DFT results

Task: estimate the r2SCAN on HSE06 geometries result for Bi on Si's site next to S on Si's site in diamond cubic Si (Fd-3m) (charge 0, spin 1/2, about Cs symmetry, nucleus: Si with 4 Si at 2.36 to 2.37 Å, 5.85 Å from the atom with the most spin, mean of 2 alike) (remark: probably depends on the cell's size).
Answer: Voronoi spin population of the atom 0.010 electrons

Task: estimate the r2SCAN meta-GGA result for Y+W co-substituted HfO₂ with the tetragonal P42/nmc structure (cation-site fractions: 12.5% Y, 6.25% W) (stress-free, one quasi-random Hf26Y4W2O64 cell) (remark: the same calculation in r2SCAN+rVV10 missed its lab check; the tetragonal cell is distorted, and is tetragonal only on average).
Answer: E − E_Pca2_1 0.5 meV per formula unit

Q: What does HSE06 on r2SCAN+rVV10 geometries give for a freestanding ZrO₂ membrane with (101) faces and 8 cation layers, derived from the polar oIII polymorph (Pca2_1) (polar axis c, in-plane lattice relaxed, with areas as cut, bare, faces named by its polarization as cut) (remark: not checked against measurements; the film left that phase as it relaxed, and what it became depends on the search)?
A: The slab energy in excess of the bulk crystal divided by the total area of both surfaces is 1.519 J m-2 and the ΔE_vac (P+ surface minus P− surface) is 0.00 eV.

Task: estimate the r2SCAN meta-GGA result for anatase TiO2 (I41/amd) with H on 3.12% of the O sites (1.8×10²¹ cm⁻³) (periodic array of neutral dopants, at the undoped r2SCAN lattice, no spin-orbit coupling) (remark: not checked against measurements).
Answer: EV(doped) − EV(undoped) with the host cores aligned -0.097 eV, spectral weight PKm(k) of the valence band edge state 89 %, hydrogen character of the valence band edge 0.1 %, dopant-induced CB edge shift (host-core reference) 0.070 eV, conduction-band-edge spectral weight after doping 98 % and H-projected weight of the conduction-band edge 0.0 %

Q: What does harmonic transition-state theory on r2SCAN+rVV10//rev-vdW-DF2 give for N₂H₄* → 2 NH₂* on acac-precovered Mo(321) (1.8 acac/nm²) (1.67 nm² cell, acac: acetylacetonate) (remark: the same calculation in rev-vdW-DF2 missed its lab check on clean surfaces' barriers; the layer has a lower arrangement that the search missed; any barrier to entering the layer is left out)?
A: The log10 of the reactive sticking coefficient at 300 °C, neglecting site blocking by the layer is 0.0.

Task: estimate the PBEsol on HSE06 geometries result for F on O's site next to N on O's site in HfO2 (Pca21) (charge -1, spin 1/2, on the O site with 3 Hf at a mean 2.10 Å and the O site with 4 Hf at a mean 2.18 Å, about C1 symmetry, nucleus: Hf with 7 O at 2.06 to 2.20 Å, 3.3 Å from the atom with the most spin) (remark: this charge is never the stable one; the electron may be partly the host's own).
Answer: Voronoi spin population of the atom 0.085 electrons

Q: What does rev-vdW-DF2 give for the SiH₂I₂* → SiH₂I* + I* step on Si-terminated CoSi₂(111) at an acetylacetonate (acac) precoverage of 3.4 nm⁻² (1.49 nm² cell, acac: acetylacetonate) (remark: this method missed its lab check on clean surfaces' barriers; the surface itself rearranges; the layer rearranges into a lower form than its reference; the layer has a lower arrangement that the search missed; counts from the reactant's rearranged layer; the top may be too high, as its layer is in a higher form than the reactant's; the barrier may be too low, as DFT didn't follow the whole path; a lower path may have been missed)?
A: The activation barrier relative to the adsorbed reactant is 0.74 eV.

Q: What does r2SCAN on HSE06 geometries give for a zirconium substitutional on lanthanum next to a hydrogen interstitial (Zr_La–Hᵢ) in A-type La₂O₃ (charge +1, spin 1/2, about C1 symmetry, nucleus: La with 7 O at 2.33 to 2.94 Å and 1 H at 2.71 Å, 2.71 Å from the atom with the most spin) (remark: hardly checked against measurements for such a metal; this charge is never the stable one; the isotropic part lacks core polarization)?
A: The isotropic part of the ¹³⁹La hyperfine tensor is 42.4 MHz and the anisotropic ¹³⁹La hyperfine coupling constant b (A∥ = a + 2b) is 6.91 MHz.

Task: estimate the HSE06 on r2SCAN geometries result for a Zn atom (with a share of the trapped electrons; neighbours O at 2.01, 2.04 and 2.05 Å; nearest metal Ga at 2.46 Å; 1.75 Å from the defect) at an O vacancy holding one H (charge -1; as H on metal; the missing O was bonded to 1 Ga and 3 Zn; nearest metals Ga at 1.6 Å, Zn at 1.7 Å, Zn at 2.1 Å, Zn at 2.2 Å and Zn at 3.0 Å) in amorphous ternary oxide containing gallium and zinc in a mole ratio of 1 to 5 (remark: such values missed their lab check; a learned potential made the glass; it may ionize in a larger cell; metals trap two of the electrons, and in HSE06 such forms are almost never as stable as charge +1).
Answer: ⁶⁷Zn quadrupolar coupling constant C_Q -18.0 MHz and quadrupolar asymmetry 0.77

Q: What does PBE0-D3(BJ)/SMD//B3LYP-D4 give for Si–C bond scission in Si(OH)F₂–CH₃ (low-k SiCOH cluster model) by HF together with H₃O⁺ in water (3 further explicit waters, etchant at 1 mol/L, its parts already together, associative path) (remark: this method missed its lab check)?
A: The G(reactant complex) − G(separated reactants) at 25 °C is 22.9 kJ mol⁻¹, the ΔG at 25 °C from the separated reactants to the first transition state (Si–F bond formation with hydrogen transfer) is 55.0 kJ mol⁻¹, the Gibbs energy of the addition intermediate at 25 °C measured from the isolated reactants is 47.8 kJ mol⁻¹, the Gibbs energy of the second transition state relative to the separated reactants, Si–O forms, Si–C breaks and H transfer, 25 °C is 149.1 kJ mol⁻¹ and the ΔGPC relative to isolated reactants (T = 25 °C) is -55.9 kJ mol⁻¹.

Q: What does DFT-LDA give for a bilayer of GaSe-type GaInTe2 (Te-Ga-In-Te from the bottom) on GaSe-type GaInTe2 (Te-In-Ga-Te from the bottom) sliding from AbbA BccB to AbbA CaaC stacking (sites lettered from the bottom, anions in capitals) (remark: not checked against measurements)?
A: The formation energy of a shear domain wall within the FK model is 0.796 eV/nm, the tensile domain wall energy (Frenkel-Kontorova model) is 1.298 eV/nm and the domain wall width w_tensile (FK model) is 5.13 nm.

Task: estimate the RPBE result for Ni/Ir(110) (single adatom) (remark: the same calculation in r2SCAN+rVV10 missed its lab check on barriers).
Answer: Ea for hopping along the fast-diffusion direction 0.656 eV, activation energy for surface diffusion by hopping, second-lowest-barrier direction 1.132 eV and Ea (exchange mechanism, adatom with surface atom) 1.177 eV

Task: estimate the optB86b-vdW on r2SCAN geometries result for iron diffusion by exchange with a vacancy in MoP (P6̄m2, No. 187) (on Mo's site, paired with a vacancy of Mo, rich limits set by the pure elements or spontaneous vacancies, ignoring other compounds) (remark: the same calculation in r2SCAN missed its lab check; diffusion in real samples may be far faster).
Answer: Mo-rich activation energy for diffusion via equilibrium vacancies 5.95 eV and P-rich activation energy for diffusion via equilibrium vacancies 4.58 eV

Task: estimate the r2SCAN meta-GGA result for an O atom (of a hydroxyl; neighbours Zn at 1.97 Å (which has 4 O), Zn at 2.09 Å (4 O), Zn at 2.22 Å (5 O); H at 0.993 Å; 0.99 Å from the defect) at interstitial H (charge +1; as a hydroxyl; nearest metals Zn at 2.3 Å, Zn at 2.4 Å, Zn at 2.5 Å, Zn at 2.5 Å and Zn at 2.8 Å) in amorphous ternary oxide containing indium and zinc in a mole ratio of 1 to 5 (remark: such values missed their lab check; a learned potential made the glass).
Answer: ¹⁷O NMR quadrupolar coupling parameter C_Q -3.90 MHz and quadrupolar asymmetry 0.50

Task: estimate the RPBE//rev-vdW-DF2 result for the CH₂CHCH* → CHCHCH* + H* step on the (001) face of Al/Cu-terminated η2-CuAl, indexed with b < c < a.
Answer: activation barrier relative to the adsorbed reactant 1.19 eV

Task: estimate the HSE06 hybrid DFT result for a silicon interstitial (Siᵢ) in Ge₄SeS₃ (P1̄, No. 2) (an ordered alloy, with the pure elements as reservoirs) (remark: a lower state may be missing; not checked against measurements).
Answer: defect formation enthalpy with the Fermi energy at midgap 2.13 eV, lowest-formation-energy charge state at midgap 2 e, formation energy in the +4 charge state with the Fermi level at the valence band maximum 0.14 eV, formation energy in the +2 charge state with the Fermi level at the valence band maximum 0.50 eV and formation energy in the -2 charge state with the Fermi level at the valence band maximum 3.84 eV

Task: estimate the PBEsol at r2SCAN's lattice result for an aluminum substitutional on silicon next to an oxygen interstitial (Al_Si–Oᵢ) in 4H-SiC (P6₃mc, No. 186) (4H polytype, charge 0, Cs symmetry).
Answer: length of the defect's O-C bond 1.373 Å

Task: estimate the HISS result for a Ge DB (three Ge back bonds) with the DB atom replaced by N near the GeO₂/Ge(001) interface (1.4 Å into the Ge from interface 2) (remark: one site in one model; the same calculation in HSE06 missed its lab check).
Answer: 0/-2 CTL with respect to the VBM of Ge 0.56 eV

Task: estimate the HSE06 ΔSCF on r2SCAN+rVV10 geometries result for a C atom (bonded to N and 3 C; one of 2 alike) of intact adsorbed SiH2(NHtBu)2 on dehydrated amorphous SiO₂ surface exposing strained silicon atoms and bearing 1.4 free OH groups per square nanometer (coverage 0.69 per nm²) (remark: its lab check passed, but had no case like this; one small patch, and a learned potential made the glass; the surface is metastable, as it has a lower form).
Answer: C 1s binding energy (referenced to the vacuum level of the adsorbate-free surface, calibrated to one measured line) 292.51 eV

Task: estimate the HSE06 hybrid DFT result for B on Ga's site next to Mn on Ga's site in wurtzite GaN (P63mc) (charge +1, spin 3/2, about C1 symmetry, nucleus: Ga with 4 N at 1.93 to 2.00 Å, 3.11 Å from the atom with the most spin) (remark: the isotropic part lacks core polarization).
Answer: isotropic hyperfine parameter a(⁶⁹Ga) 20.3 MHz and b(⁶⁹Ga) (axial hf term, A∥ = a + 2b) 1.34 MHz

Task: estimate the r2SCAN meta-GGA result for silicon (space group Fd-3m) substitutionally doped with titanium to 7.7×10²⁰ atoms/cm³ (1.56 atomic percent) (periodic array of neutral dopants, at the undoped r2SCAN lattice).
Answer: average relative change in lattice parameter for an unconstrained cell 0.248 % and relative change in lattice parameter per unit dopant concentration 3.20 Å³

Task: estimate the HSE06 hybrid DFT result for La on Zr's site next to interstitial H in HfZrO4 (Pc) (polar orthorhombic phase, Hf and Zr in alternate (001) planes, charge -1, spin 1/2, about C1 symmetry, nucleus: Zr with 7 O at 2.08 to 2.21 Å, 3.29 Å from the atom with the most spin) (remark: hardly checked against measurements for such a metal; this charge is never the stable one; much of the isotropic part may be the PAW potential's error; the isotropic part is numerically unsure by about 3 MHz; the orbital term is left out, and may be large; the isotropic part lacks core polarization).
Answer: ⁹¹Zr isotropic hyperfine coupling constant 21.7 MHz

Task: estimate the HSE06 on r2SCAN geometries result for a Ga atom (bonded to 4 O; to 5 O without the defect; 2.13 Å from the defect) at an O vacancy (charge 0; the missing O was bonded to 3 Ga; nearest metals Ga at 1.7 Å, Ga at 1.7 Å, Ga at 2.1 Å, Ga at 3.1 Å and Ga at 3.2 Å) in a-Ga₂O₃ (remark: such values missed their lab check; a learned potential made the glass).
Answer: ⁷¹Ga NMR quadrupolar coupling parameter C_Q -20.0 MHz

Q: What does r2SCAN meta-GGA give for an O atom (bonded to 3 Ga; 3.95 Å from the defect) at interstitial H (charge -1; as H on metal; nearest metals In at 1.8 Å, Ga at 1.9 Å, Ga at 2.6 Å, In at 2.7 Å and Ga at 3.2 Å) in amorphous ternary oxide containing indium and gallium in a mole ratio of 1 to 2 (remark: not checked against measurements; a learned potential made the glass; usually not the lowest form at this charge; without the cell's charged background, about 0.2 eV higher per unit of positive charge; with the core hole its sign may differ)?
A: The ΔEB(O 1s, initial state) with respect to the pristine-film O average is 0.21 eV and the initial-state chemical shift of the O 1s XPS binding energy from the same atom's defect-free value is -0.13 eV.

Task: estimate the transition-state theory on RPBE with PBEsol's prefactor result for a single Hf adatom at a close-packed step of Rh(100) (remark: the same calculation in r2SCAN+rVV10 missed its lab check on barriers).
Answer: periphery-diffusion hopping rate per path along the foot of the step at 25 °C 200 s⁻¹, periphery-diffusion hopping rate per path along the foot of the step at 100 °C 22000 s⁻¹, periphery-diffusion hopping rate per path along the foot of the step at 250 °C 4.5e+06 s⁻¹ and periphery-diffusion hopping rate per path along the foot of the step at 400 °C 8.7e+07 s⁻¹

Task: estimate the HSE06 hybrid DFT result for an added P atom (bonded to 3 Si at 2.22 to 2.28 Å; 3.9 Å into the Si from the interface) at P on Si's site with added H (charge 0; 3.2 Å into the Si from the interface) in a stack of SiO2 on Si(001) (remark: one small model of the interface).
Answer: ground-state IAO charge of P -0.27 e

Q: What does HSE06 hybrid DFT give for a beryllium substitutional on aluminum next to a zirconium substitutional on aluminum (Be_Al–Zr_Al) in AlN (charge +1, spin 1/2, about C1 symmetry, nucleus: N with 4 Al at 1.89 to 1.90 Å, 2.88 Å from the atom with the most spin)?
A: The atomic p spin population ρp (PAW sphere) is 0.034 electrons.

Task: estimate the optB88-vdW//rev-vdW-DF2 result for the reaction HCl* → Cl* + H* on Si-terminated Mo₃Si(110) precovered with 8.9 C per nm² (1.35 nm² cell) (remark: the same calculation in rev-vdW-DF2 missed its lab check on clean surfaces' barriers; the surface itself rearranges; may include a further rebuilding of the surface; the clean surface's value is doubtful).
Answer: transition-state energy relative to that on the clean surface, both referenced to the gas phase 0.17 eV

Task: estimate the harmonic transition-state theory on RPBE//rev-vdW-DF2 result for the reaction CH3CH(CH2)CH3* → CH3C(CH2)CH3* + H* on Al-terminated θ-CuAl2(001) precovered with 8.2 N per nm² (1.46 nm² cell) (remark: the surface itself rearranges; the layer rearranges into a higher form than its reference, and a lower one may exist; the layer rearranges into a lower form than its reference; the layer has a lower arrangement that the search missed; the search may have missed a lower arrangement of the layer; may include a further rebuilding of the surface).
Answer: log10 of the reverse rate constant in s⁻¹ at 300 °C, per site at unit coverages 5.3

Q: What does r2SCAN-D4//ωB97X-D3(BJ) give for the product complex of the gas-phase ligand exchange GeCl4 + In(CH3)3 → GeCl3CH3 + In(CH3)2Cl (singlet) (remark: not checked against measurements)?
A: The relative enthalpy ΔH at 298 K (isolated reactants taken as zero) is -150.2 kJ mol⁻¹.

Q: What does r2SCAN meta-GGA give for polar o-ZrO₂ with 12.5% of the cations replaced by Sc and 3.12% of the O sites left vacant as compensation ((001) film at +2% biaxial strain, one quasi-random Zr28Sc4O62 cell) (remark: not checked against measurements; the polar phase is strongly distorted)?
A: The mean static k value at fixed strain is 30.7, the clamped out-of-plane dielectric constant of the film (static) is 37.7, the mean electronic dielectric constant is 4.89, the low-frequency dielectric constant along [100], the long axis, at constant strain is 22.2, the static dielectric tensor component ε22 at constant strain is 32.1 and the εcc(0) at fixed strain, c being the polar axis is 37.7.

Task: estimate the r2SCAN+rVV10//rev-vdW-DF2 result for the reaction Co(tmeda)(C2H4)Cl* → Co(tmeda)Cl* + C2H4* on Co(0001) (tmeda: tetramethylethylenediamine) (remark: this method puts whole depositions too far uphill; a bond is so stretched that an adsorbate may be little more than its pieces; its magnetic state may differ from rev-vdW-DF2's; a pose with a barely broken bond is lower).
Answer: surface reaction energy ΔE, each adsorbate in its own cell -0.61 eV